Computed values

[PBEsol] tetragonal Hf2Ge (101) in I4/mcm, tetragonal, 6.1 Å film: γ_surf = 2.21 J/m²
[HSE06] orthorhombic MnFe2Ni3 in Amm2, orthorhombic: calculated band gap E_g = 0.00 eV
[optB88-vdW] HfZr5Ru4 in P4/mmm, (110) surface, 6.9 Å film: average DOS within approximately ±0.2 eV of the Fermi level = 0.927 states/eV per atom
[PBEsol] tetragonal Ni9SiSb2 in P4/mmm, tetragonal, neutral vacancy on the silicon sublattice (V_Si), 48-atom cell, from the pure elements: formation enthalpy = 3.19 eV
[r²SCAN] chalcostibite CuSbS2, sulfur-site iodine (I_S) (4-fold site), 6.25% I: unit-cell parameter a = 6.132 Å, length of lattice vector b = 3.826 Å, lattice constant c = 14.90 Å, average distance from the dopant site to its 2 nearest neighbors = 2.619 Å, volume change per atom = 4.040 %
[HSE06] BaSi2 in P6/mmm: average DOS within approximately ±0.4 eV of the Fermi level = 0.470 states/eV per atom
[rev-vdW-DF2] rhombohedral CaHgBr2 (11-20) in R-3m, rhombohedral, 10.4 Å film (remark: doubtful: the result may owe much to the strain of another method's geometry): calculated band gap E_g = 2.41 eV
[HSE06] Cd2Hg8S5Se5 in Cm: calculated widest band gap in the vicinity of the Fermi level = 0.377 eV, calculated energy of the lowest unoccupied state relative to the highest occupied state = 0.377 eV